First-principles data

1. amorphous SiO2 surface with an OH density of 4.1 nm⁻², reaction [C2H3O2]* + Ru(EtCp)2 → EtCp* + [C2H3O2]Ru(EtCp) (Ru(EtCp)2 = bis(ethylcyclopentadienyl)ruthenium) at a full inhibitor layer of acetic acid (bound by AcOH + OH* → C2H3O2* + H2O; 3.4 per nm²), simulation cell cross-section 1.45 nm²: ωB97M-V//r2SCAN+rVV10 (remark: not checked against measurements; from a constrained structure, not a true saddle; one patch of a glass that a learned potential made; the slab has a lower form) saddle-point energy relative to the isolated reactants 2.48 eV, barrier height measured from the adsorbed state 3.40 eV